Computed values

| crystal | symmetry | case | functional | result |
|---|---|---|---|---|
| stannite Cu2HgSiTe4 | - | -2.4% biaxial strain in the (001) plane | MACE-MPA-0 (machine-learned potential) | energy relative to the unstrained cell 5.770 meV/atom; mean in-plane stress, positive in tension -1.342 GPa |
| SbScSeTe2 | P21/m | -1.5% biaxial strain in the (001) plane | PET-OMAD-S+D3(BJ) (machine-learned potential) | energy relative to the unstrained cell 2.735 meV/atom; mean in-plane stress, positive in tension -1.104 GPa |
| H2CdO2 | P-3m1 | +1% biaxial strain in the (0001) plane, other dimensions held | MACE-MPA-0+D3(BJ) (machine-learned potential) | energy relative to the unstrained cell 1.021 meV/atom; mean in-plane stress, positive in tension 1.597 GPa |
| Ge2STe | Pm | +2% biaxial strain in the (001) plane, other dimensions held | GGA-PBEsol | energy relative to the unstrained cell 6.268 meV/atom; mean in-plane stress, positive in tension 2.076 GPa |
| caesium aluminate | Fd-3m | +2% biaxial strain in the (001) plane, other dimensions held | PET-OMat-S (machine-learned potential) | energy relative to the unstrained cell 8.207 meV/atom; mean in-plane stress, positive in tension 3.734 GPa |
| As5Ga3In3Sb | Pm | +1.5% shear strain between [001] and [010] | GGA-PBE | energy relative to the unstrained cell 0.453 meV/atom; shear stress 0.362 GPa |
| Sn3PbS2Se2 | - | sheet, +4.5% biaxial strain in its plane | GGA-PBEsol | energy relative to the unstrained cell 26.97 meV/atom; mean in-plane stress, positive in tension 1.988 N/m |
| CCr3N3Ta | P3m1 | +1.6% uniaxial strain along [0001] | PET-MAD-S 1.6 (machine-learned potential) | energy relative to the unstrained cell 4.297 meV/atom; uniaxial stress, positive in tension 9.468 GPa |
| β-bismuth(I) iodide | - | +0.5% biaxial strain in the (100) plane | rev-vdW-DF2 | energy relative to the unstrained cell 0.182 meV/atom; mean in-plane stress, positive in tension 0.155 GPa |
| anti-CdCl2-type Cs2O | R-3m | +2% biaxial strain in the (0001) plane, other dimensions held | GGA-PBEsol | energy relative to the unstrained cell 2.017 meV/atom; mean in-plane stress, positive in tension 0.549 GPa |
| alpha-quartz SiO2 | P3221 | -1.5% uniaxial strain along [1-100] | non-SCC DFTB (tight binding) | energy relative to the unstrained cell 0.552 meV/atom; uniaxial stress, positive in tension -0.957 GPa |
| GaAlN2 | P3m1 | +3% biaxial strain in the (0001) plane | GGA-PBE | energy relative to the unstrained cell 24.62 meV/atom; mean in-plane stress, positive in tension 11.28 GPa |
| B1 aluminium nitride | - | +3.6% shear strain between [001] and [110] | MEAM (force field) | energy relative to the unstrained cell 9.419 meV/atom; shear stress 9.836 GPa |
| HfZrO3Te | - | sheet, -1% uniaxial strain along a shortest lattice vector | GGA-PBE | energy relative to the unstrained cell 1.051 meV/atom; uniaxial stress, positive in tension -1.423 N/m |
| Al3InO8Zn2 | Cm | -4.5% biaxial strain in the (100) plane | MACE-MPA-0 (machine-learned potential) | energy relative to the unstrained cell 51.62 meV/atom; mean in-plane stress, positive in tension -18.61 GPa |
| Ba3HfTi2O9 | Amm2 | +2.4% uniaxial strain along [001], other dimensions held | GGA-PBEsol | energy relative to the unstrained cell 4.729 meV/atom; uniaxial stress, positive in tension 4.948 GPa |